DFT results

| formula | symmetry | case | theory | remark | result |
|---|---|---|---|---|---|
| 4H-SiC | P63mc | W on Si's site, 4H polytype, quasi-cubic (k) Si site, neutral, 2 unpaired electrons | PBEsol (partly with r2SCAN force constants) + T-matrix | not checked against measurements; leaves out scattering by the defect's spin or reorientation; from a small supercell, whose images affect the defect strongly | resonant phonon-scattering frequency 2.5 THz |
| amorphous oxide with a metal composition of In:Ga:Zn = 3:1:1 | - | O atom (bonded to 1 In and 2 Ga; to 1 In, 1 Ga and 1 Zn without the defect; 2.66 Å from the defect) at an O vacancy holding two H (charge 0; as two H on metals; the missing O was bonded to 2 In and 2 Zn; nearest metals Zn at 1.9 Å, In at 2.2 Å, Zn at 2.5 Å, In at 2.5 Å and Zn at 3.0 Å) | DFT-r2SCAN | not checked against measurements; a learned potential made the glass; with the core hole its sign may differ | initial-state O 1s binding-energy shift (relative to its element's mean in the defect-free film) 0.06 eV; initial-state O 1s binding-energy shift (relative to the same atom without the defect) -0.18 eV |
| B substituting for Si at the (011) twin boundary in MnP-type NiSi | - | 1.51 solute atoms per nm² | DFT-PBEsol | not checked against measurements | segregation energy from the same sort of site in bulk NiSi (negative if bound) (most stable site) -0.20 eV |
| amorphous gallium-zinc oxide (2:1 Ga:Zn) | - | O atom (bonded to 2 Ga and 2 Zn; 3.50 Å from the defect) at an O vacancy (charge +2; the missing O was bonded to 3 Ga; nearest metals Ga at 2.4 Å, Ga at 2.5 Å, Ga at 2.6 Å, Ga at 2.8 Å and Zn at 3.0 Å) | LAK on r2SCAN geometries | such values missed their lab check; a learned potential made the glass; includes a lasting rearrangement of the glass | quadrupole coupling C_Q of ¹⁷O -2.95 MHz |
| wurtzite ZnO | - | substitutional calcium impurity at the zinc site (Ca<sub>Zn</sub>), charge state 0, defect concentration 1×10²⁰ cm⁻³, orientational average | HSE06 (partly with r2SCAN force constants) + T-matrix and Boltzmann transport | the same calculation in r2SCAN missed its lab check | lattice thermal conductivity at 200 K 69.2 W/(m K); lattice thermal conductivity at 400 K 31.8 W/(m K); lattice thermal conductivity at 600 K 19.9 W/(m K) |
| the reaction cyclo[C(C)CCHCHCHCH]* + O* → cyclo[C(C)CCCHCHCH]* + OH* on Ru(10-15) | - | - | r2SCAN+rVV10//rev-vdW-DF2 | the same calculation in rev-vdW-DF2 missed its lab check | activation barrier from the separately adsorbed reactants 1.81 eV |
| AlCl3 adsorbed at the bare (100) facet of TiN | - | intact molecule, surface coverage 0.86 nm^-2 | rev-vdW-DF2 | the same calculation in r2SCAN+rVV10 missed its lab check | adsorption energy (against half a free Al2Cl6 molecule) -2.01 eV |
| low-density a-InGaZnO<sub>4</sub> model with ρ = 5.24 g·cm⁻³ | - | In atom (bonded to 5 O at 2.06 to 2.27 Å), defect-free, melt-quenched sample 4 | HSE06 on r2SCAN geometries | such values missed their lab check, which had only other elements; a learned potential made the glass | quadrupole coupling C_Q of ¹¹⁵In -246 MHz |
| oxygen vacancy in amorphous In–Zn–O (In:Zn = 5:1) | - | 174-atom model no. 1, E<sub>F</sub> = E<sub>CBM</sub>, chemical potential from ½O<sub>2</sub> | HISS | a learned potential made the glass; not checked against measurements | lowest formation energy plus long-range migration barrier (charge +2) 3.34 eV |
| gas-phase reaction CuCl → Cu + Cl | - | - | ωB97M-V//PBE0-D3(BJ) | - | bond dissociation enthalpy at 298 K 374.9 kJ/mol; Gibbs energy of reaction at 298 K and 1 bar 347 kJ/mol; Gibbs energy of reaction at 500 K and 1 bar 327 kJ/mol; Gibbs energy of reaction at 700 K and 1 bar 307 kJ/mol |
| SiO<sub>2</sub>/Si<sub>3</sub>N<sub>4</sub> interface | - | Si atom (bonded to 4 N at 1.68 to 1.82 Å; 0.0 Å from the defect's centre; 6.4 Å into the amorphous Si3N4 from the interface) at a Si dangling bond (backed by three N) (charge +1; 6.4 Å into the amorphous Si3N4 from the interface) in a stack | PBEsol ΔSCF on HSE06 geometries | atoms' shifts narrowly missed their lab check; one small model of the interface; the frozen core made Si's shifts 12% too large in test molecules | core-level Si 2p binding-energy shift (relative to the mean line inside the amorphous Si3N4 without the defect) 0.80 eV; initial-state part of the Si 2p shift (relative to the mean line inside the amorphous Si3N4 without the defect) 0.81 eV; final-state (screening) part of the Si 2p shift (relative to the mean line inside the amorphous Si3N4 without the defect) -0.01 eV |
| amorphous SrTiO<sub>3</sub> network | - | reaction Sr-O + H2O → Sr-OH + H-O of one molecule with one Sr-O bond, at one 2.41 Å bond picked for a low product, with the attacked Sr bonded to 7 O, and the leaving O to 1 Ti and 3 Sr at angles of 98°, 112° and 116° to the bond | r2SCAN on r2SCAN+rVV10 geometries | barely checked against measurements; a learned potential made the glass; other bonds change too; probably about 0.2 eV too low, to judge by coupled cluster on molecules; the search is unsure in glasses with a metal; the attacked bond doesn't fully break | transition-state energy (relative to the free gas and the empty glass) -0.41 eV; activation barrier (from the molecule's lowest state beside the bond) 0.58 eV |